Crystal & Case & Theory & Remark & Result \\
\hline
amorphous In-Ga-Zn oxide (In:Ga:Zn = 1:1:2) & O atom (bonded to 1 In and 3 Zn; 2.94 Å from the defect) at interstitial H (charge -1; as H on metal; nearest metals Ga at 1.7 Å, In at 1.9 Å, Zn at 2.8 Å, Zn at 2.9 Å and Zn at 3.2 Å) & DFT (r2SCAN) & such values missed their lab check; a learned potential made the glass; usually not the lowest form at this charge & ¹⁷O NMR quadrupolar coupling parameter C_Q 2.10 MHz; η (EFG) 0.52 \\
amorphous oxide of In and Ga in the atomic ratio 1:5 & O atom (bonded to 3 Ga at 1.89 to 1.91 Å), quenched structure 3, no defects & LAK on r2SCAN geometries & such values missed their lab check; a learned potential made the glass & ¹⁷O NMR quadrupolar coupling parameter C_Q 4.83 MHz \\
amorphous oxide of Ga and Zn in the atomic ratio 1:5 & O atom (bonded to 4 Zn; 3.62 Å from the defect) at an O vacancy holding two H (charge +2; as one H on metal and a hydroxyl; the missing O was bonded to 2 Ga and 1 Zn; nearest metals Ga at 1.7 Å, Zn at 2.0 Å, Ga at 2.9 Å, Zn at 3.0 Å and Ga at 3.3 Å) & LAK on r2SCAN geometries & such values missed their lab check; a learned potential made the glass & ¹⁷O NMR quadrupolar coupling parameter C_Q -2.49 MHz \\
amorphous mixed oxide of indium, gallium and zinc in the atomic proportions 2:3:1 & O atom (bonded to 2 In and 1 Ga; 2.31 Å from the defect) at an O vacancy holding one H (charge -1; as H on metal; the missing O was bonded to 1 In, 2 Ga and 1 Zn; nearest metals Ga at 1.6 Å, Ga at 1.8 Å, Zn at 2.5 Å, In at 2.8 Å and Ga at 3.3 Å) & LAK on r2SCAN geometries & such values missed their lab check; a learned potential made the glass; metals trap two of the electrons, and in HSE06 such forms are almost never as stable as charge +1 & ¹⁷O NMR quadrupolar coupling parameter C_Q 5.05 MHz \\
amorphous In-Zn oxide (In:Zn = 1:3) & O atom (bonded to 1 In and 3 Zn; 3.46 Å from the defect) at an O vacancy (charge +2; the missing O was bonded to 4 Zn; nearest metals Zn at 1.8 Å, Zn at 1.9 Å, Zn at 2.0 Å, Zn at 2.1 Å and Zn at 3.0 Å) & HSE06 on r2SCAN geometries & such values missed their lab check; a learned potential made the glass & ¹⁷O NMR quadrupolar coupling parameter C_Q 1.19 MHz \\
amorphous mixed oxide of indium, gallium and zinc in the atomic proportions 2:1:2 & O atom (bonded to 1 In and 3 Zn; 2.87 Å from the defect) at interstitial H (charge -1; as H on metal; nearest metals Ga at 1.7 Å, In at 1.8 Å, Zn at 3.0 Å, In at 3.0 Å and Zn at 3.1 Å) & HSE06 on r2SCAN geometries & such values missed their lab check; a learned potential made the glass; usually not the lowest form at this charge; includes a lasting rearrangement of the glass & ¹⁷O NMR quadrupolar coupling parameter C_Q -0.92 MHz \\
amorphous oxide of In and Ga in the atomic ratio 2:1 & O atom (bonded to 1 In and 2 Ga; 2.53 Å from the defect) at interstitial H (charge -1; as H on metal; nearest metals Ga at 1.6 Å, In at 2.5 Å, In at 2.8 Å, In at 3.0 Å and Ga at 3.2 Å) & LAK on r2SCAN geometries & such values missed their lab check; a learned potential made the glass; usually not the lowest form at this charge; the sign means little, as η is near 1 & ¹⁷O NMR quadrupolar coupling parameter C_Q -5.10 MHz \\
amorphous In-Ga-Zn oxide (In:Ga:Zn = 1:3:6) & O atom (bonded to 1 Ga and 3 Zn at 1.87 to 2.11 Å), defect-free, quenched sample 7 & r2SCAN with semicore states & such values missed their lab check; a learned potential made the glass & ¹⁷O NMR quadrupolar coupling parameter C_Q 2.70 MHz \\
amorphous Ga2O3 & O atom (bonded to 3 Ga; 3.63 Å from the defect) at an O vacancy holding two H (charge +2; as one H on metal and a hydroxyl; the missing O was bonded to 3 Ga; nearest metals Ga at 1.9 Å, Ga at 2.3 Å, Ga at 2.5 Å, Ga at 2.7 Å and Ga at 2.9 Å) & DFT (r2SCAN) & such values missed their lab check; a learned potential made the glass & ¹⁷O NMR quadrupolar coupling parameter C_Q 5.87 MHz; η (EFG) 0.23 \\
amorphous Ga-Zn oxide (Ga:Zn = 5:1) & O atom (bonded to 2 Ga and 1 Zn; 3.46 Å from the defect) at interstitial H (charge -1; as H on metal; nearest metals Ga at 1.6 Å, Ga at 1.7 Å, Ga at 2.8 Å, Ga at 3.0 Å and Ga at 3.1 Å) & LAK on r2SCAN geometries & such values missed their lab check; a learned potential made the glass; usually not the lowest form at this charge & ¹⁷O NMR quadrupolar coupling parameter C_Q 5.49 MHz \\
amorphous oxide of In and Zn in the atomic ratio 5:1 & O atom (bonded to 2 In and 1 Zn at 1.93 to 2.11 Å), quenched structure 7, no defects & r2SCAN with semicore states & such values missed their lab check; a learned potential made the glass & ¹⁷O NMR quadrupolar coupling parameter C_Q 5.60 MHz \\
amorphous mixed oxide of indium, gallium and zinc in the atomic proportions 4:1:1 & O atom (bonded to 4 In; 3.12 Å from the defect) at an O vacancy with one H 3.5 Å away (charge -1; as H on metal; the missing O was bonded to 2 In and 1 Ga; the metals nearest to the vacant site are In at 1.7 Å, In at 1.8 Å, In at 2.1 Å, In at 3.0 Å and In at 3.6 Å) & LAK on r2SCAN geometries & such values missed their lab check; a learned potential made the glass; it may ionize in a larger cell; metals trap two of the electrons, and in HSE06 such forms are almost never as stable as charge +1 & ¹⁷O NMR quadrupolar coupling parameter C_Q -2.98 MHz \\